Simulation summary

crystal  symmetry  functional  result
cubic Ca$_6$HfS$_8$  Fm-3m  r2SCAN  square root of the per-axis mean-square displacement (MSD) of Ca at 0 K 0.051 Å; square root of the per-axis mean-square displacement (MSD) of Hf at 0 K 0.033 Å; square root of the per-axis mean-square displacement (MSD) of S at 0 K 0.051 Å
DySI  Pmmn  r2SCAN+rVV10  square root of the per-axis mean-square displacement (MSD) of Dy at 0 K 0.036 Å; square root of the per-axis mean-square displacement (MSD) of S at 0 K 0.051 Å; square root of the per-axis mean-square displacement (MSD) of I at 0 K 0.050 Å
FeGeO3 clinopyroxene  C2/c  r2SCAN+U  square root of the per-axis mean-square displacement (MSD) of Fe at 0 K 0.043 Å; square root of the per-axis mean-square displacement (MSD) of Ge at 0 K 0.035 Å; square root of the per-axis mean-square displacement (MSD) of O at 0 K 0.056 Å
trigonal Ag$_3$C$_6$KMnN$_6$  P312  r2SCAN  square root of the per-axis mean-square displacement (MSD) of K at 0 K 0.069 Å; square root of the per-axis mean-square displacement (MSD) of Ag at 0 K 0.059 Å; square root of the per-axis mean-square displacement (MSD) of Mn at 0 K 0.051 Å; square root of the per-axis mean-square displacement (MSD) of C at 0 K 0.079 Å; square root of the per-axis mean-square displacement (MSD) of N at 0 K 0.081 Å